At the HSE12s level, S substituting for Br (site 1 of 2) in KTlPb2Br6 (R3) (1 in 18) shows a calculated largest energy gap near the Fermi level of 2.021 eV, a calculated highest occupied to lowest unoccupied eigenvalue gap of 0.893 eV, a net spin magnetic moment per cell of 1 μ_B and a maximum local spin moment of 0.427 μ_B.
At the DFT-HSE06 level, a neutral Nb vacancy in Cu₃NbS₃Se (R3m) (periodic cell with 32 atoms) shows a calculated largest energy gap near the Fermi level of 1.259 eV, a calculated highest occupied to lowest unoccupied eigenvalue gap of 0.000 eV, a net spin magnetic moment per cell of 1 μ_B and a maximum local spin moment of 0.206 μ_B.
According to DFT-HSE06, a neutral In-on-Al antisite (site 1 of 3) in In₃GaAl₃P₇ (Imm2) (periodic cell with 28 atoms) has a calculated largest energy gap near the Fermi level of 2.206 eV and a calculated highest occupied to lowest unoccupied eigenvalue gap of 2.206 eV.
At the DFT-HSE06 level, Tl substituting for Cd in MgCdHg2Se4 (I-42m) (1 in 4) shows a calculated largest energy gap near the Fermi level of 0.654 eV and a calculated highest occupied to lowest unoccupied eigenvalue gap of 0.000 eV.
According to r2SCAN+rVV10, a neutral Cs vacancy (5-fold site) in Cs₂BeO₂ (C2/m) (periodic cell with 30 atoms) has a calculated largest energy gap near the Fermi level of 2.830 eV and a calculated highest occupied to lowest unoccupied eigenvalue gap of 0.000 eV.
At the PBEsol+D3 level, In₄Al₁₀GeSb₁₃ (P1) shows a calculated largest energy gap near the Fermi level of 0.627 eV and a calculated highest occupied to lowest unoccupied eigenvalue gap of 0.000 eV.
According to HSE06+D3(BJ), Zn substituting for In (site 2 of 6) in In6Se5S (P3m1) (1 in 18) has a calculated largest energy gap near the Fermi level of 0.726 eV, a calculated highest occupied to lowest unoccupied eigenvalue gap of 0.000 eV and a maximum local spin moment of 0.111 μ_B.
According to DSH+SOC, S substituting for O (site 1 of 2) in Na5InO4 (Pmmn) (1 in 16) has a calculated largest energy gap near the Fermi level of 4.827 eV and a calculated highest occupied to lowest unoccupied eigenvalue gap of 4.827 eV.
At the DFT-HSE06 level, I on the Se site in Fr₃TeSe (P3) (1 in every 6 substituted) (remark: doubtful) shows a calculated largest energy gap near the Fermi level of 1.813 eV.
According to DFT (LDA), a neutral Te-on-Cl antisite in a sheet of SbTeCl (periodic cell with 36 atoms) (remark: doubtful: the moment doesn't fit the electron count, so bands are partly filled on this k-mesh) has a calculated largest energy gap near the Fermi level of 1.111 eV and a calculated highest occupied to lowest unoccupied eigenvalue gap of 0.000 eV.
According to CAM-B3LYP, Sn substituting for Ge in GeSi11 (C222) (1 in 4) has a calculated largest energy gap near the Fermi level of 4.046 eV and a calculated highest occupied to lowest unoccupied eigenvalue gap of 4.046 eV.
According to DFT (LDA), Br substituting for Te in Cu2CdSiS2Te2 (C2) (1 in 8) has a calculated largest energy gap near the Fermi level of 0.247 eV and a calculated highest occupied to lowest unoccupied eigenvalue gap of 0.000 eV.
At the DFT-r2SCAN level, W₂MoSe₂Te₄ (P3m1) shows a calculated largest energy gap near the Fermi level of 0.468 eV and a calculated highest occupied to lowest unoccupied eigenvalue gap of 0.468 eV.
According to TM, Ti substituting for Sc in Sc2Mn2O7 (Fd-3m) (1 in 8) (remark: doubtful: the moment doesn't fit the electron count, so bands are partly filled on this k-mesh) has a calculated largest energy gap near the Fermi level of 1.667 eV and a calculated highest occupied to lowest unoccupied eigenvalue gap of 0.000 eV.
At the DD-r2SCANH level, Te on the Mg site in LiNbO3-type magnesium titanate (R3c) (1 in every 8 substituted) shows a calculated largest energy gap near the Fermi level of 2.358 eV, a calculated highest occupied to lowest unoccupied eigenvalue gap of 0.559 eV, a net spin magnetic moment per cell of 2 μ_B and a maximum local spin moment of 0.450 μ_B. Experimentally, undoped MgTiO3 (R-3) has a band gap of 3.7 eV (298 K).
At the DFT-HSE06 level, Ca₂MnSbO₆ (C2/m) (remark: not the ground state) shows a calculated largest energy gap near the Fermi level of 2.583 eV, a calculated highest occupied to lowest unoccupied eigenvalue gap of 2.583 eV and a maximum local spin moment of 3.486 μ_B.
According to B1WC, Te on the Se site (next to 4 Cd) in Mg₂Cd₄S₃Se₃ (P3m1) (1 in every 12 substituted) has a calculated largest energy gap near the Fermi level of 1.753 eV and a calculated highest occupied to lowest unoccupied eigenvalue gap of 1.753 eV.
According to r2SCAN+D3(BJ), a neutral K vacancy in K₃AuSe₂ (R3̄c) (periodic cell with 24 atoms) has a calculated largest energy gap near the Fermi level of 2.536 eV and a calculated highest occupied to lowest unoccupied eigenvalue gap of 0.000 eV.
According to DD-RSH-CAM, Ba₂CaS₃ (P3̄m1) has a calculated largest energy gap near the Fermi level of 3.716 eV and a calculated highest occupied to lowest unoccupied eigenvalue gap of 3.716 eV.
According to GW (G0W0@r2SCAN), a neutral Hg-on-Se antisite (next to 3 Cd and 1 Hg) in PbCd2Hg2Se5 (P1) (30-atom cell) has a calculated largest energy gap near the Fermi level of 1.480 eV and a calculated highest occupied to lowest unoccupied eigenvalue gap of 1.480 eV.
At the DFT-HSE06 level, S on the P site (site 4 of 4) in Al₆P₄AsSb (Pm) (1 in every 16 substituted) shows a calculated largest energy gap near the Fermi level of 1.141 eV and a calculated highest occupied to lowest unoccupied eigenvalue gap of 0.000 eV.
According to DFT-HSE06, Na substituting for Ag in AgGaTe2 (I-42d) (1 in 8) has a calculated largest energy gap near the Fermi level of 1.287 eV and a calculated highest occupied to lowest unoccupied eigenvalue gap of 1.287 eV. As measured, undoped AgGaTe2 (chalcopyrite, I-42d) has a band gap of 1.32 eV (298 K, direct).
At the DFT (LDA) level, a neutral Pb vacancy (site 2 of 2) in PbCd₂Te₃ (P1) (periodic cell with 36 atoms) shows a calculated largest energy gap near the Fermi level of 0.581 eV and a calculated highest occupied to lowest unoccupied eigenvalue gap of 0.000 eV.
At the RS-DDH level, LaYTiO₅ (P1) shows a calculated largest energy gap near the Fermi level of 5.111 eV and a calculated highest occupied to lowest unoccupied eigenvalue gap of 5.111 eV.